Formula  System  Functional  Remark  Result
α-cristobalite SiO2(101) with 4.9 single silanols per nm²  band of the symmetric N-C stretch of CH3 bonded to N (mixed with the rock of CH3 bonded to N; one mode per cell) at the reacting site after the step O-H* + Mo(NtBu)2(NMe2)2 → O-Mo(NtBu)2(NMe2)* + HNMe2, 1.6 nm² cell  rev-vdW-DF2  the product may have lower forms  d_avg of the bonds involved in the stretching mode 1.458 angstrom
2×1-reconstructed (100) face of silicon with one hydrogen atom chemisorbed on every dimer atom  band of the antisymmetric Si-O stretch of O bonded to C and Si (mixed with the skeletal bend at Si bonded to C, two O and Si; one mode per cell) at the reacting site after the step Si-H* + Si(nPr)(OMe)3 → Si-Si(nPr)(OMe)2* + MeOH, in-plane cell area of 1.2 nm²  r2SCAN+rVV10  the product may have lower forms  d_avg of the bonds involved in the stretching mode 1.647 angstrom; k_∥ (Cartesian, interatomic, along the bond) 23.3 eV/Å²; fraction of the band's vibrational character from the assigned motion 52 %